| Formula | Symmetry | Case | Theory | Average electron effective mass [mₑ] |
|---|---|---|---|---|
| SnO | Pmn2_1 | -2% biaxial strain in the (010) plane | rVV10 | 0.32 |